Simulation summary

Ba-La compound BaLa [P-6m2], fixed BaSr cell; PBEsol; density of states within about 0.2 eV of the Fermi level 2.281 states/eV per atom; mean Fermi velocity 1.781 10⁵ m/s; Drude plasma energy (mean over directions) 2.339 eV; Drude plasma energy (in the basal plane) 2.287 eV; resistivity times mean free path, ρλ (mean over directions) 18.89 10⁻¹⁶ Ω m²; resistivity times mean free path, ρλ (in the basal plane) 21.78 10⁻¹⁶ Ω m²